Calculated properties

## Cs3NaCd4Te6 (C2)
r2SCAN+rVV10 results
volume: 36.9 Å³ per atom